Relaxed structures from a DFT study of interstitial O near the interface of monoclinic HfO2(001) on amorphous SiO2

They can include metastable forms and reference structures, such as a clean host or a free molecule. Learned potentials proposed many of the starting structures, and made any amorphous part.

A periodic cell (Hf50O179Si39), relaxed in r2SCAN:
268
Lattice="11.4649 0 0 0.1224 11.5557 0 0 0 26.6217" pbc="T T T"
O 2.876 8.686 0.035
O 10.535 1.817 0.098
O 0.525 4.083 0.056
O 7.953 8.852 0.112
O 3.471 11.306 0.074
O 1.22 6.746 0.203
O 6.156 4.229 0.332
O 2.731 2.235 0.474
O 9.644 5.297 0.538
O 0.584 9.312 0.506
O 7.449 0.281 0.596
O 5.525 7.122 0.566
Hf 3.62 6.858 0.742
Hf 5.677 11.419 0.675
O 3.247 4.753 0.989
Hf 9.995 9.011 0.968
Hf 0.796 2.245 1.236
Hf 7.787 4.494 1.262
Hf 9.131 0.781 1.384
Hf 4.752 3.223 1.388
Hf 2.399 10.106 1.541
Hf 0.164 5.584 1.584
Hf 6.822 7.998 1.671
O 1.18 0.31 1.777
O 8.322 2.676 1.805
O 5.864 9.75 1.892
O 10.65 7.352 2.003
O 4.005 5.239 2.177
O 5.447 1.456 2.349
O 10.128 10.682 2.39
O 7.734 6.172 2.461
O 3.265 8.359 2.521
O 0.908 3.765 2.572
O 10.802 1.74 2.749
O 8.618 8.658 2.72
O 6.334 3.994 2.849
O 3.843 10.975 2.778
O 1.649 6.224 2.886
O 3.502 2.9 3.169
O 10.309 5.103 3.217
O 8.124 0.534 3.261
O 1.239 9.737 3.272
O 5.823 7.545 3.441
Hf 0.204 0.003 3.654
Hf 7.154 2.274 3.696
Hf 9.499 6.96 3.707
Hf 4.817 9.351 3.732
Hf 2.58 4.636 3.817
Hf 3.954 1.089 4
Hf 1.768 7.939 4.113
Hf 8.66 10.292 4.093
Hf 10.842 3.349 4.158
Hf 6.303 5.684 4.184
O 1.928 0.804 4.404
O 8.851 3.019 4.519
O 6.646 9.99 4.464
O 4.33 5.312 4.594
O 11.227 7.544 4.572
O 5.844 1.312 5.019
O 10.537 10.548 5.043
O 1.283 3.633 5.139
O 8.208 5.924 5.112
O 3.638 8.24 5.145
O 11.147 1.464 5.349
O 4.363 10.725 5.341
O 6.605 3.774 5.411
O 8.951 8.379 5.378
O 2.066 6.068 5.46
O 3.581 2.094 5.873
O 1.36 8.973 5.913
O 8.266 11.312 5.911
O 10.485 4.394 5.963
O 5.955 6.623 6.048
Hf 1.585 1.731 6.297
Hf 10.852 8.613 6.346
Hf 6.267 10.953 6.29
Hf 8.472 4.053 6.364
Hf 3.933 6.348 6.418
Hf 9.894 0.411 6.71
Hf 5.309 2.75 6.722
Hf 3.105 9.647 6.738
Hf 0.754 5.057 6.82
Hf 7.702 7.347 6.795
O 2.145 11.445 7.042
O 8.972 2.235 7.142
O 6.725 9.129 7.115
O 4.396 4.543 7.2
O 11.319 6.859 7.255
O 10.878 10.274 7.642
O 6.203 1.048 7.651
O 1.647 3.347 7.73
O 8.572 5.653 7.778
O 4.003 7.962 7.775
O 4.779 10.516 7.933
O 0.097 1.282 7.957
O 7.018 3.621 8.015
O 9.349 8.19 8.044
O 2.447 5.909 8.073
O 8.814 0.072 8.517
O 4.256 2.413 8.536
O 1.998 9.289 8.506
O 11.141 4.701 8.64
O 6.654 7.024 8.69
Hf 7.91 1.869 8.914
Hf 1.086 11.106 8.881
Hf 3.323 4.202 9.005
Hf 5.667 8.805 8.951
Hf 10.225 6.516 9.088
Hf 4.702 0.59 9.289
Hf 0.16 2.883 9.387
Hf 9.379 9.83 9.361
Hf 7.094 5.201 9.453
Hf 2.492 7.555 9.469
O 2.706 0.235 9.677
O 7.394 9.522 9.74
O 9.635 2.426 9.88
O 5.095 4.871 9.895
O 0.529 7.091 9.939
O 11.259 10.121 10.206
O 6.588 0.832 10.255
O 2.02 3.163 10.32
O 8.96 5.378 10.418
O 4.428 7.726 10.403
O 5.137 10.224 10.521
O 0.46 0.982 10.55
O 7.334 3.285 10.55
O 2.831 5.591 10.666
O 9.69 7.912 10.739
O 4.316 1.618 11.074
O 2.111 8.839 11.12
O 8.969 10.953 11.141
O 11.253 3.86 11.274
Hf 2.314 1.198 11.536
O 6.712 6.11 11.537
Hf 9.215 3.615 11.605
Hf 7.063 10.447 11.613
Hf 4.707 5.909 11.66
Hf 0.118 8.241 11.726
Hf 6.13 2.185 11.805
Hf 10.754 11.527 11.839
Hf 3.859 9.457 11.913
Hf 1.555 4.58 12.054
Hf 8.418 7.017 12.381
O 7.535 8.75 12.384
O 3.039 11.138 12.366
O 5.007 3.841 12.518
O 1.467 6.877 12.596
O 11.005 9.828 12.719
O 9.643 1.647 12.805
O 7.213 0.657 12.886
O 2.537 2.875 12.855
O 4.011 7.706 13.022
O 0.709 0.659 13.142
O 7.608 3.062 13.062
O 9.357 4.922 13.107
O 5.468 10.486 13.099
O 10.489 7.058 13.179
O 3.287 5.386 13.306
O 4.778 1.571 13.612
Si 3.992 3.074 13.56
Si 2.718 6.882 13.618
Si 8.253 1.694 13.657
O 0.48 4.772 13.68
Si 10.589 5.574 13.955
Si 5.039 0.027 14.253
O 1.607 9.831 14.277
O 8.097 6.918 14.364
Si 0.851 11.304 14.47
O 10.803 11.056 15.05
O 3.85 3.462 15.077
O 2.3 7.414 15.094
O 3.94 11.003 15.098
O 8.212 1.665 15.28
O 6.144 0.24 15.401
O 8.956 9.146 15.506
O 10.403 5.384 15.556
Si 1.603 8.809 15.553
O 1.548 0.433 15.713
Si 8.248 7.687 15.754
O 11.512 8.661 15.949
Si 10.343 9.802 15.985
Si 6.894 1.388 16.24
Si 2.914 11.131 16.324
O 6.008 2.751 16.413
O 6.784 7.865 16.39
Si 4.611 3.589 16.484
O 4.774 5.178 16.712
O 2.424 9.616 16.711
O 9.076 6.961 16.979
Si 10.278 5.887 17.086
O 10.202 10.357 17.48
O 3.447 0.344 17.572
O 3.572 3.001 17.561
O 0.204 6.573 17.555
O 7.202 0.8 17.713
O 4.6 7.721 17.653
Si 6.114 8.325 17.769
Si 4.241 6.152 17.9
O 6.347 9.911 17.859
O 2.667 5.992 18.136
O 10.022 4.74 18.247
Si 3.111 1.708 18.395
O 1.531 1.721 18.701
Si 7.041 11.092 18.721
Si 1.244 6.38 18.77
Si 10.072 10.605 19.056
O 5.064 5.633 19.191
O 6.713 7.691 19.152
O 10.763 0.387 19.434
O 8.479 10.712 19.385
O 1.373 7.739 19.615
O 4.002 1.738 19.726
Si 10.737 4.409 19.701
O 0.687 5.2 19.726
Si 0.403 1.486 19.845
O 10.769 9.389 19.876
O 5.947 11.371 19.875
O 11.034 2.853 19.972
Si 6.205 6.42 20.013
O 7.446 5.45 20.314
O 1.828 10.156 20.443
Si 0.746 8.937 20.471
Si 4.84 0.779 20.712
O 9.845 4.877 20.972
O 1.195 1.027 21.206
O 5.496 6.816 21.426
O 5.88 1.679 21.549
Si 8.363 5.011 21.573
Si 2.202 11.257 21.588
O 3.811 11.55 21.577
O 5.281 4.18 21.909
O 0.546 8.498 22.023
O 7.791 3.583 22.156
Si 6.283 2.995 22.373
Si 5.047 5.678 22.487
O 8.295 6.185 22.713
O 3.526 5.752 22.953
O 1.705 10.62 23.017
Si 0.726 9.346 23.388
O 5.972 5.827 23.812
O 6.054 2.534 23.917
O 10.752 9.825 23.923
Si 7.367 6.591 24
O 10.09 0.713 24.329
O 7.095 8.155 24.266
O 11.313 2.95 24.414
O 1.684 4.765 24.364
Si 3.212 5.232 24.465
O 8.258 10.405 24.49
O 3.548 1.44 24.582
O 1.298 8.409 24.573
O 10.664 5.45 24.753
Si 9.784 10.769 24.789
Si 4.788 2.482 24.905
O 4.1 3.937 24.91
Si 0.332 4.351 25.064
Si 11.118 1.572 25.191
O 8.117 6.014 25.325
Si 7.262 9.405 25.299
O 3.49 6.422 25.461
O 1.127 0.939 25.587
O 5.934 10.197 25.724
Si 9.667 6.195 25.777
Si 2.741 1.048 25.939
O 10.147 7.7 26
Si 1.365 8.228 26.169
O 5.218 1.894 26.38
O 9.967 10.757 26.408

A periodic cell (Hf50O179Si39, charge -1, net moment 1 μB), relaxed in r2SCAN:
268
Lattice="11.4649 0 0 0.1224 11.5557 0 0 0 26.6217" pbc="T T T"
O 0.539 4.036 0.048
O 10.504 1.804 0.101
O 2.898 8.555 0.149
O 3.438 11.254 0.083
O 1.108 6.682 0.153
O 5.591 7.321 0.188
O 7.94 8.822 0.167
O 6.108 4.174 0.286
O 2.772 2.23 0.498
O 9.671 5.262 0.543
O 0.607 9.278 0.52
O 7.443 0.197 0.691
Hf 5.662 11.367 0.74
Hf 3.722 6.751 0.979
Hf 9.979 8.993 0.983
Hf 0.785 2.214 1.222
Hf 7.738 4.488 1.22
Hf 9.128 0.78 1.412
Hf 4.708 3.191 1.383
Hf 0.151 5.575 1.581
Hf 2.419 10.059 1.572
O 3.438 4.792 1.668
Hf 6.791 7.921 1.745
O 1.193 0.289 1.775
O 8.31 2.687 1.768
O 5.813 9.662 1.901
O 10.633 7.344 1.998
O 5.383 6.419 2.096
O 5.478 1.437 2.379
O 10.14 10.682 2.407
O 0.901 3.747 2.548
O 7.868 6.151 2.454
O 3.33 8.355 2.616
O 10.816 1.737 2.74
O 8.612 8.685 2.708
O 6.314 3.996 2.8
O 1.666 6.284 2.835
O 3.879 10.978 2.766
O 8.202 0.598 3.314
O 3.566 2.852 3.252
O 10.373 5.13 3.267
O 1.26 9.729 3.289
Hf 7.137 2.304 3.687
Hf 2.604 4.608 3.667
Hf 9.484 6.969 3.707
Hf 0.338 11.551 3.651
O 6.221 7.806 3.821
Hf 4.873 9.351 3.795
Hf 3.983 1.045 4.031
Hf 6.255 5.752 4.072
Hf 1.783 7.921 4.142
Hf 8.667 10.31 4.089
Hf 10.857 3.356 4.151
O 1.939 0.793 4.406
O 4.284 5.429 4.45
O 6.643 10.252 4.408
O 8.851 3.063 4.49
O 11.226 7.583 4.564
O 5.863 1.34 5.055
O 1.309 3.637 5.103
O 8.209 5.931 5.104
O 10.554 10.557 5.055
O 3.661 8.243 5.188
O 11.15 1.472 5.341
O 6.58 3.789 5.363
O 2.043 6.087 5.429
O 8.938 8.405 5.366
O 4.359 10.729 5.363
O 3.592 2.033 5.922
O 1.365 8.973 5.939
O 10.492 4.376 5.973
O 8.295 11.279 5.966
O 5.937 6.511 6.086
Hf 1.592 1.744 6.279
Hf 8.453 4.084 6.314
Hf 10.84 8.632 6.331
Hf 6.288 10.996 6.296
Hf 3.918 6.358 6.379
Hf 9.908 0.432 6.709
Hf 5.316 2.767 6.703
Hf 7.666 7.343 6.737
Hf 3.103 9.657 6.75
Hf 0.762 5.069 6.779
O 6.664 9.115 7.05
O 2.124 11.45 7.046
O 8.947 2.247 7.117
O 4.319 4.517 7.127
O 11.3 6.862 7.231
O 6.212 1.068 7.666
O 1.643 3.36 7.719
O 10.879 10.287 7.654
O 8.566 5.668 7.763
O 3.993 7.958 7.783
O 4.775 10.536 7.942
O 0.094 1.303 7.958
O 7.001 3.649 7.984
O 9.335 8.209 8.023
O 2.433 5.927 8.054
O 8.837 0.105 8.54
O 2.006 9.31 8.525
O 4.28 2.441 8.557
O 11.147 4.721 8.634
O 6.665 7.052 8.685
Hf 7.906 1.89 8.888
Hf 5.659 8.814 8.928
Hf 1.079 11.121 8.877
Hf 3.308 4.21 8.971
Hf 10.216 6.529 9.051
Hf 4.699 0.606 9.283
Hf 9.379 9.841 9.342
Hf 0.154 2.905 9.369
Hf 7.094 5.22 9.416
Hf 2.486 7.559 9.451
O 2.7 0.261 9.675
O 7.384 9.561 9.701
O 9.629 2.459 9.868
O 5.085 4.912 9.851
O 0.515 7.121 9.916
O 11.255 10.126 10.212
O 6.587 0.844 10.253
O 2.015 3.175 10.313
O 8.951 5.394 10.407
O 4.423 7.739 10.4
O 7.319 3.304 10.529
O 5.129 10.233 10.514
O 0.45 0.996 10.552
O 2.817 5.602 10.643
O 9.675 7.926 10.731
O 4.312 1.613 11.087
O 2.102 8.848 11.119
O 8.961 10.952 11.143
O 11.245 3.877 11.269
Hf 2.306 1.208 11.53
O 6.706 6.12 11.531
Hf 9.204 3.64 11.583
Hf 4.703 5.928 11.623
Hf 7.051 10.463 11.589
Hf 0.107 8.259 11.704
Hf 6.127 2.199 11.786
Hf 10.743 11.534 11.831
Hf 3.846 9.469 11.899
Hf 1.549 4.59 12.033
Hf 8.409 7.033 12.364
O 7.511 8.757 12.358
O 3.019 11.147 12.369
O 4.999 3.85 12.488
O 1.454 6.883 12.571
O 10.996 9.839 12.723
O 9.633 1.654 12.799
O 7.199 0.669 12.879
O 2.529 2.886 12.855
O 7.6 3.076 13.048
O 3.998 7.726 13.018
O 9.349 4.936 13.102
O 5.455 10.5 13.087
O 0.684 0.661 13.155
O 10.48 7.073 13.174
O 3.283 5.399 13.274
Si 3.991 3.094 13.543
O 4.767 1.589 13.625
Si 8.241 1.706 13.641
Si 2.706 6.889 13.59
O 0.479 4.787 13.669
Si 10.586 5.587 13.941
Si 5.023 0.035 14.241
O 1.587 9.821 14.272
O 8.078 6.942 14.361
Si 0.823 11.29 14.467
O 3.882 3.526 15.054
O 2.28 7.396 15.075
O 3.926 11.005 15.091
O 10.782 11.037 15.073
O 8.191 1.674 15.269
O 6.131 0.229 15.393
O 10.405 5.392 15.547
Si 1.583 8.788 15.536
O 8.926 9.145 15.564
O 1.524 0.411 15.715
Si 8.222 7.676 15.768
O 11.493 8.633 15.935
Si 10.333 9.782 16.008
Si 6.883 1.373 16.231
Si 2.893 11.105 16.311
O 5.986 2.724 16.435
O 6.761 7.828 16.429
Si 4.595 3.574 16.487
O 2.411 9.588 16.695
O 4.777 5.147 16.793
O 9.049 6.932 16.985
Si 10.262 5.872 17.081
O 3.514 2.957 17.507
O 10.241 10.316 17.516
O 3.414 0.302 17.577
O 0.17 6.577 17.576
O 7.208 0.771 17.698
O 4.569 7.701 17.674
Si 6.083 8.302 17.799
Si 4.206 6.137 17.946
O 6.325 9.89 17.868
O 2.627 5.975 18.142
O 10.011 4.714 18.235
Si 3.074 1.678 18.374
O 1.499 1.692 18.702
Si 7.031 11.075 18.714
Si 1.212 6.376 18.787
Si 10.066 10.578 19.085
O 6.648 7.692 19.208
O 4.984 5.652 19.277
O 8.466 10.681 19.38
O 10.735 0.374 19.466
O 1.356 7.733 19.634
O 3.981 1.735 19.693
Si 10.706 4.396 19.701
O 0.65 5.198 19.742
Si 0.382 1.471 19.86
O 10.755 9.378 19.937
O 5.938 11.377 19.864
O 11.019 2.843 19.98
Si 6.142 6.428 20.087
O 7.39 5.457 20.354
Si 0.743 8.925 20.513
O 1.818 10.149 20.46
Si 4.824 0.789 20.689
O 9.796 4.862 20.957
O 1.183 1.02 21.217
O 5.855 1.711 21.505
O 5.46 6.811 21.515
O 3.68 0.003 21.563
Si 8.329 5.01 21.595
Si 2.196 11.253 21.604
O 5.223 4.179 21.998
O 0.584 8.476 22.064
O 7.753 3.582 22.169
Si 6.25 2.987 22.394
Si 5.03 5.679 22.598
O 8.292 6.174 22.741
O 1.719 10.615 23.035
O 3.539 5.811 23.136
Si 0.767 9.323 23.436
O 6.065 2.432 23.911
O 6.001 5.784 23.884
O 10.785 9.784 23.961
Si 7.384 6.566 24.055
O 10.106 0.665 24.33
O 1.693 4.648 24.346
O 7.109 8.127 24.306
O 11.235 2.943 24.411
O 8.276 10.354 24.531
O 3.548 1.352 24.592
Si 3.205 5.124 24.582
O 1.382 8.41 24.615
O 10.693 5.458 24.756
Si 9.802 10.726 24.819
Si 4.808 2.371 24.914
O 4.119 3.819 24.899
Si 0.323 4.321 25.068
Si 11.09 1.566 25.2
O 8.139 5.956 25.357
Si 7.266 9.371 25.36
O 1.122 0.998 25.631
O 5.941 10.187 25.749
O 3.451 6.128 25.759
Si 9.693 6.181 25.799
Si 2.748 1.022 25.97
O 10.106 7.705 25.99
Si 1.4 8.169 26.217
O 5.223 1.796 26.389
O 9.985 10.745 26.432

A periodic cell (Hf50O179Si39, charge -2), relaxed in r2SCAN:
268
Lattice="11.4649 0 0 0.1224 11.5557 0 0 0 26.6217" pbc="T T T"
O 0.543 4.017 0.032
O 10.518 1.792 0.095
O 1.022 6.649 0.082
O 5.618 7.519 0.131
O 3.439 11.231 0.081
O 2.886 8.507 0.168
O 7.962 8.839 0.167
O 6.102 4.228 0.291
O 2.772 2.216 0.478
O 9.676 5.25 0.526
O 0.611 9.261 0.52
O 7.453 0.198 0.71
Hf 5.67 11.353 0.764
Hf 3.957 6.798 0.889
Hf 9.969 8.987 0.976
Hf 0.798 2.21 1.216
Hf 7.75 4.489 1.221
Hf 9.139 0.779 1.414
Hf 4.723 3.205 1.393
Hf 0.16 5.578 1.566
Hf 2.427 10.035 1.573
O 3.481 4.8 1.669
Hf 6.758 7.869 1.704
O 1.201 0.282 1.772
O 8.319 2.684 1.766
O 5.845 9.666 1.922
O 10.629 7.335 1.984
O 5.361 6.409 2.291
O 5.495 1.437 2.394
O 7.886 6.15 2.427
O 10.15 10.684 2.403
O 0.905 3.742 2.533
O 3.348 8.367 2.626
O 10.827 1.737 2.738
O 8.627 8.69 2.701
O 6.325 3.985 2.802
O 3.893 10.98 2.754
O 1.629 6.274 2.856
O 3.544 2.826 3.228
O 8.227 0.605 3.325
O 10.364 5.125 3.258
O 1.261 9.723 3.284
Hf 2.624 4.611 3.623
Hf 0.343 11.545 3.639
Hf 7.143 2.301 3.688
Hf 9.473 6.974 3.689
Hf 4.905 9.329 3.794
O 6.302 7.853 3.889
Hf 3.992 1.034 4.019
Hf 10.864 3.364 4.137
Hf 6.21 5.783 4.06
Hf 1.793 7.913 4.129
Hf 8.667 10.303 4.074
O 1.944 0.782 4.41
O 6.648 10.304 4.404
O 8.861 3.064 4.491
O 4.268 5.352 4.528
O 11.221 7.594 4.556
O 5.86 1.341 5.063
O 1.314 3.643 5.095
O 8.21 5.934 5.104
O 10.555 10.559 5.052
O 3.669 8.227 5.195
O 11.154 1.474 5.34
O 6.589 3.77 5.373
O 2.031 6.108 5.445
O 8.939 8.415 5.367
O 4.362 10.716 5.362
O 3.594 2.042 5.917
O 1.369 8.982 5.931
O 10.496 4.382 5.968
O 8.302 11.277 5.976
O 5.923 6.516 6.103
Hf 1.597 1.75 6.264
Hf 8.454 4.095 6.297
Hf 10.843 8.637 6.313
Hf 6.294 11.008 6.288
Hf 3.907 6.35 6.387
Hf 9.912 0.437 6.696
Hf 5.315 2.771 6.698
Hf 7.658 7.347 6.71
Hf 3.106 9.656 6.737
Hf 0.763 5.072 6.763
O 6.659 9.121 7.048
O 8.953 2.254 7.12
O 2.131 11.456 7.051
O 4.33 4.52 7.163
O 11.299 6.867 7.229
O 6.215 1.079 7.671
O 1.644 3.368 7.72
O 10.881 10.295 7.651
O 8.564 5.679 7.761
O 3.989 7.967 7.795
O 4.775 10.545 7.944
O 0.097 1.31 7.959
O 7.005 3.657 7.989
O 9.334 8.217 8.022
O 2.432 5.93 8.064
O 8.842 0.113 8.543
O 2 9.312 8.522
O 4.272 2.436 8.563
O 11.142 4.724 8.633
O 6.663 7.057 8.689
Hf 7.909 1.896 8.878
Hf 5.66 8.817 8.917
Hf 1.081 11.125 8.865
Hf 3.308 4.21 8.972
Hf 10.215 6.535 9.035
Hf 4.702 0.607 9.279
Hf 9.38 9.848 9.329
Hf 0.154 2.91 9.359
Hf 7.095 5.225 9.403
Hf 2.486 7.566 9.443
O 2.702 0.254 9.684
O 7.386 9.567 9.7
O 9.631 2.463 9.873
O 5.088 4.912 9.863
O 0.513 7.129 9.914
O 11.253 10.127 10.211
O 6.588 0.845 10.255
O 2.011 3.172 10.318
O 8.945 5.401 10.409
O 4.419 7.739 10.408
O 7.32 3.307 10.529
O 5.131 10.232 10.515
O 0.45 0.997 10.551
O 2.814 5.6 10.648
O 9.673 7.927 10.736
O 4.314 1.615 11.093
O 2.099 8.858 11.119
O 8.961 10.956 11.144
O 11.244 3.889 11.269
Hf 2.307 1.207 11.524
O 6.705 6.128 11.544
Hf 9.204 3.65 11.574
Hf 4.704 5.935 11.618
Hf 7.052 10.465 11.582
Hf 0.106 8.266 11.696
Hf 6.13 2.204 11.78
Hf 10.742 11.537 11.823
Hf 3.843 9.474 11.895
Hf 1.55 4.59 12.027
Hf 8.412 7.038 12.355
O 7.518 8.762 12.363
O 3.023 11.153 12.383
O 5 3.849 12.496
O 1.452 6.892 12.57
O 11.001 9.846 12.726
O 9.634 1.654 12.803
O 7.196 0.673 12.88
O 2.527 2.887 12.857
O 7.602 3.081 13.048
O 3.991 7.745 13.03
O 9.352 4.938 13.104
O 5.459 10.498 13.088
O 0.681 0.665 13.156
O 10.482 7.079 13.178
O 3.285 5.409 13.275
Si 3.99 3.089 13.54
O 4.765 1.586 13.633
Si 8.241 1.71 13.637
Si 2.704 6.896 13.587
O 0.485 4.793 13.673
Si 10.591 5.591 13.937
Si 5.022 0.032 14.238
O 1.585 9.821 14.277
O 8.085 6.947 14.363
Si 0.82 11.29 14.462
O 3.874 3.521 15.053
O 2.273 7.394 15.078
O 3.931 10.997 15.095
O 10.783 11.04 15.082
O 8.187 1.678 15.268
O 6.128 0.226 15.395
O 10.408 5.393 15.548
Si 1.58 8.787 15.537
O 8.923 9.152 15.578
O 1.526 0.411 15.711
Si 8.227 7.677 15.769
O 11.49 8.635 15.942
Si 10.333 9.786 16.015
Si 6.88 1.373 16.227
Si 2.892 11.104 16.308
O 5.981 2.724 16.437
O 6.767 7.821 16.436
Si 4.589 3.573 16.482
O 2.408 9.588 16.698
O 4.77 5.148 16.786
O 9.057 6.936 16.988
Si 10.269 5.874 17.079
O 3.511 2.959 17.509
O 10.247 10.321 17.524
O 3.412 0.303 17.575
O 0.179 6.575 17.574
O 7.207 0.772 17.696
O 4.574 7.7 17.679
Si 6.09 8.298 17.804
Si 4.21 6.135 17.947
O 6.333 9.885 17.872
O 10.017 4.719 18.238
O 2.632 5.977 18.155
Si 3.074 1.678 18.374
O 1.499 1.693 18.702
Si 7.033 11.077 18.714
Si 1.214 6.383 18.791
Si 10.068 10.585 19.093
O 6.652 7.687 19.213
O 4.997 5.641 19.267
O 8.467 10.688 19.383
O 10.733 0.383 19.472
O 1.355 7.745 19.63
O 3.983 1.735 19.691
Si 10.708 4.404 19.708
O 0.65 5.21 19.749
Si 0.385 1.477 19.865
O 10.756 9.387 19.946
O 5.936 11.378 19.859
O 11.026 2.852 19.982
Si 6.147 6.419 20.09
O 7.395 5.449 20.353
Si 0.746 8.932 20.521
O 1.819 10.158 20.459
Si 4.827 0.793 20.69
O 9.797 4.868 20.962
O 1.188 1.026 21.219
O 5.862 1.714 21.497
O 5.455 6.804 21.51
O 3.683 0.007 21.561
Si 8.329 5.011 21.605
Si 2.199 11.257 21.609
O 5.24 4.178 21.998
O 0.597 8.478 22.067
O 7.763 3.575 22.17
Si 6.26 2.982 22.402
Si 5.028 5.676 22.602
O 8.278 6.176 22.74
O 1.722 10.617 23.034
O 3.529 5.795 23.116
Si 0.772 9.323 23.448
O 6.077 2.415 23.911
O 5.993 5.794 23.887
O 10.785 9.783 23.952
Si 7.376 6.58 24.064
O 10.104 0.655 24.323
O 1.678 4.63 24.315
O 7.118 8.143 24.285
O 11.235 2.926 24.401
O 8.274 10.346 24.536
O 3.571 1.317 24.594
Si 3.192 5.097 24.562
O 1.397 8.417 24.619
O 10.675 5.436 24.734
O 4.115 3.792 24.843
Si 9.796 10.717 24.821
Si 4.817 2.352 24.917
Si 0.315 4.309 25.058
Si 11.096 1.549 25.194
O 8.136 5.956 25.353
Si 7.251 9.365 25.376
O 1.13 0.971 25.604
O 3.442 6.084 25.747
O 5.955 10.241 25.742
Si 9.696 6.178 25.788
Si 2.751 0.997 25.967
O 10.092 7.707 25.966
Si 1.393 8.137 26.224
O 5.239 1.815 26.398
O 10.001 10.745 26.428
